DFT results

With SevenNet-0 (machine-learned potential), we obtain for Ti4VCrC4 (C2/m) a bulk modulus of 115 GPa. Calculations on CsSrI<sub>3</sub> (Pm-3m, cubic) with PET-OMat-S (machine-learned potential) yield a bulk modulus of 13 GPa. With PET-OMat-S (machine-learned potential), we obtain for LiNd2AgBi4 (P-4m2) a bulk modulus of 49 GPa. Calculations on Li<sub>8</sub>SnO<sub>6</sub> (P6<sub>3</sub>cm, hexagonal) with rigid-ion Morse (force field) yield a bulk modulus of 102 GPa. Calculations on trigonal Te with DFT (PBEsol) yield a bulk modulus of 37 GPa. In the lab, it shows a bulk modulus of 23 GPa (298 K, isothermal). Calculations on WMoS<sub>6</sub> (P4/mmm, tetragonal) with PET-MAD-S 1.6 (machine-learned potential) yield a bulk modulus of 111 GPa. Calculations on Ta<sub>5</sub>MoN<sub>6</sub> (P-6m2, hexagonal) with PET-OMat-S (machine-learned potential) yield a bulk modulus of 343 GPa. Calculations on CoPtAl (P3m1, trigonal) with EAM (force field) (remark: doubtful: it relaxed to a cell whose proportions differ from the given one's by over 8%) yield a bulk modulus of 177 GPa.